crystal & symmetry & method & bulk elastic modulus [GPa] \\
\hline
orthorhombic ZrTiMo & Imma, orthorhombic & r2SCAN & 146 \\
Co5O8 & C2/m & r2SCAN & 184 \\
cubic Pb$_{3}$SnTe$_{4}$ & Pm$\bar{3}$m, cubic & r²SCAN+rVV10 & 45 \\
orthorhombic K$_{2}$NdBr$_{5}$ & Pnma, orthorhombic & r²SCAN+rVV10 & 21 \\